Calculated properties

uncovered (111) face of copper, surface Cu atom (bonded to H and 9 Cu; 0.1 Å above the adsorbate-free surface's top heavy atom) beside intact adsorbed SiHMe3, at a coverage of 1.14/nm² by PBEsol ΔSCF on r2SCAN+rVV10 geometries (remark: its lab check passed, but had no case like this) => core-level Cu 2p3/2 binding energy (from the Fermi level, calibrated to one measured line) 932.82 eV, core-level Cu 2p3/2 binding-energy shift (relative to the substrate's own line) 0.01 eV